First-principles data

We ran the RPA on the rivals' mixture (on r2SCAN's orbitals) on Al1 Cu1 S1 Te1 [#9] and found that its energy above the rivals' mixture by the RPA is 42 meV per atom.
We ran the RPA on the rivals' mixture (on r2SCAN's orbitals) on Ba1 P4 Pd2 [#139] and found that its energy above the rivals' mixture by the RPA is 50 meV per atom.
We ran the RPA on the rivals' mixture (on r2SCAN's orbitals) on CaNi4B4 [P42/n] and found that its energy above the rivals' mixture by the RPA is 66 meV per atom.
We ran the RPA on the rivals' mixture (on r2SCAN's orbitals) on O4 Pb1 Sr3 [#31] and found that its energy above the rivals' mixture by the RPA is 8 meV per atom.
We ran the RPA on the rivals' mixture (on r2SCAN's orbitals) on Cu8Ge [I4/mmm] and found that its energy above the rivals' mixture by the RPA is -9 meV per atom.
We ran the RPA on the rivals' mixture (on r2SCAN's orbitals) on Hf₂Se (dihafnium selenide) [#194] and found that its energy above the rivals' mixture by the RPA is -83 meV per atom.
We ran the RPA on the rivals' mixture (on r2SCAN's orbitals) on Ge4 Ni4 Sr3 [#71] and found that its energy above the rivals' mixture by the RPA is 29 meV per atom.